First-principles data

Calculations on a neutral W vacancy (Vac_W) (next to 8 W) in VW₃ [No. 225] (32-atom supercell, W-rich conditions) with r2SCAN meta-GGA yield a defect formation enthalpy ΔH_f of 4.57 eV. With DFT (PBEsol), we obtain for a neutral Hf vacancy (V_Hf) (site 4 of 4) in C₃Hf₄N₃Zr₂ [No. 25] (pure-element reservoirs, 24-atom supercell) a defect formation enthalpy ΔH_f of 5.44 eV. Calculations on a neutral As interstitial (Asᵢ) in As₂In₆PSb₃ [No. 8] (pure-element reservoirs, 24-atom supercell) with MACE-MPA-0 (machine-learned potential) yield a defect formation enthalpy ΔH_f of 1.57 eV. With rVV10, we obtain for a neutral Nb-on-vanadium antisite defect (Nb_V) in NbO₄V [No. 187] (pure-element reservoirs, 24-atom supercell) a defect formation enthalpy ΔH_f of -1.01 eV.